{"compound": "MnTa2Se4", "space_group": "C2/m", "system": "300 K", "method": "DFT-r2SCAN", "remark": "metallic, and in good metals electrons carry most of the heat; the lattice part leaves out scattering by electrons, so may be too high", "κ_lat [W/(m K)]": 3.2, "phonon thermal conductivity of the isotopically pure crystal [W/(m K)]": 3.2, "lattice thermal conductivity of a polycrystal with 100 nm grains [W/(m K)]": 2.4, "thermal diffusivity due to phonons [mm²/s]": 1.7, "C_V/V [MJ/(m³ K)]": 1.94, "heat-capacity-weighted anharmonic phonon linewidth as a percentage of frequency": 1.6}
{"compound": "triclinic Ca2P2O7·2H2O", "system": "300 K", "method": "DFT-r2SCAN", "lattice thermal conductivity along the a axis [W/(m K)]": 2.7, "b-direction phonon thermal conductivity k_ph [W/(m K)]": 2.0, "lattice thermal conductivity along the c axis [W/(m K)]": 2.1}
{"compound": "SnSiS3", "space_group": "P21/c", "system": "at 300 K", "method": "r2SCAN+rVV10", "κ_lat [W/(m K)]": 1.3, "phonon thermal conductivity of the isotopically pure crystal [W/(m K)]": 1.3, "lattice thermal conductivity of a polycrystal with 100 nm grains [W/(m K)]": 0.97, "thermal diffusivity due to phonons [mm²/s]": 0.88, "C_V/V [MJ/(m³ K)]": 1.49, "heat-capacity-weighted anharmonic phonon linewidth as a percentage of frequency": 3.2}
{"compound": "AuGaS2", "space_group": "Cc", "system": "600 K", "method": "DFT-r2SCAN", "lattice thermal conductivity along the a axis [W/(m K)]": 1.7, "b-direction phonon thermal conductivity k_ph [W/(m K)]": 0.87, "lattice thermal conductivity along the c axis [W/(m K)]": 0.97}
{"compound": "IrPSe", "space_group": "Pca21", "system": "at 600 K", "method": "DFT-r2SCAN", "κ_lat [W/(m K)]": 15, "phonon thermal conductivity of the isotopically pure crystal [W/(m K)]": 15, "lattice thermal conductivity of a polycrystal with 100 nm grains [W/(m K)]": 9.0, "thermal diffusivity due to phonons [mm²/s]": 6.3, "C_V/V [MJ/(m³ K)]": 2.41, "heat-capacity-weighted anharmonic phonon linewidth as a percentage of frequency": 0.46}
{"compound": "AlCr4S8", "space_group": "F-43m", "system": "at 300 K", "method": "DFT-r2SCAN", "remark": "metallic, and in good metals electrons carry most of the heat; the lattice part leaves out scattering by electrons, so may be too high", "κ_lat [W/(m K)]": 5.9, "phonon thermal conductivity of the isotopically pure crystal [W/(m K)]": 6.0, "lattice thermal conductivity of a polycrystal with 100 nm grains [W/(m K)]": 3.7, "thermal diffusivity due to phonons [mm²/s]": 3.0, "C_V/V [MJ/(m³ K)]": 1.96, "heat-capacity-weighted anharmonic phonon linewidth as a percentage of frequency": 0.84}
{"compound": "L10 iron platinum", "system": "600 K", "method": "DFT-r2SCAN", "remark": "metallic, and in good metals electrons carry most of the heat; by PBEsol, their part is 190 W/(m K) at 300 K; the lattice part leaves out scattering by electrons, so may be too high", "κ_lat [W/(m K)]": 4.0, "phonon thermal conductivity of the isotopically pure crystal [W/(m K)]": 4.0, "lattice thermal conductivity of a polycrystal with 100 nm grains [W/(m K)]": 3.2, "thermal diffusivity due to phonons [mm²/s]": 1.4, "C_V/V [MJ/(m³ K)]": 2.94, "heat-capacity-weighted anharmonic phonon linewidth as a percentage of frequency": 6.1}
{"compound": "Sr4Cu2O7", "space_group": "P21/c", "system": "at 300 K", "method": "DFT-r2SCAN", "κ_lat [W/(m K)]": 4.0, "phonon thermal conductivity of the isotopically pure crystal [W/(m K)]": 4.0, "lattice thermal conductivity of a polycrystal with 100 nm grains [W/(m K)]": 2.8, "thermal diffusivity due to phonons [mm²/s]": 1.6, "C_V/V [MJ/(m³ K)]": 2.50, "heat-capacity-weighted anharmonic phonon linewidth as a percentage of frequency": 2.8}
{"compound": "Mg2MnAsO6", "space_group": "P1", "system": "300 K", "method": "r2SCAN+U", "lattice thermal conductivity along the a axis [W/(m K)]": 14, "b-direction phonon thermal conductivity k_ph [W/(m K)]": 13, "lattice thermal conductivity along the c axis [W/(m K)]": 14}
{"compound": "orthorhombic distrontium silicide", "space_group": "Pnma", "system": "600 K", "method": "DFT-r2SCAN", "κ_lat [W/(m K)]": 0.82, "phonon thermal conductivity of the isotopically pure crystal [W/(m K)]": 0.82, "lattice thermal conductivity of a polycrystal with 100 nm grains [W/(m K)]": 0.72, "thermal diffusivity due to phonons [mm²/s]": 0.66, "C_V/V [MJ/(m³ K)]": 1.23, "heat-capacity-weighted anharmonic phonon linewidth as a percentage of frequency": 4.9}
{"compound": "Cs2ZrO3", "space_group": "Cmcm", "system": "at 300 K", "method": "DFT-r2SCAN", "lattice thermal conductivity along the a axis [W/(m K)]": 0.76, "b-direction phonon thermal conductivity k_ph [W/(m K)]": 0.99, "lattice thermal conductivity along the c axis [W/(m K)]": 3.3}
{"compound": "Nd2Cu2O5", "space_group": "Pbam", "system": "300 K", "method": "DFT-r2SCAN", "κ_lat [W/(m K)]": 2.7, "phonon thermal conductivity of the isotopically pure crystal [W/(m K)]": 2.7, "lattice thermal conductivity of a polycrystal with 100 nm grains [W/(m K)]": 2.3, "thermal diffusivity due to phonons [mm²/s]": 0.93, "C_V/V [MJ/(m³ K)]": 2.88, "heat-capacity-weighted anharmonic phonon linewidth as a percentage of frequency": 4.4}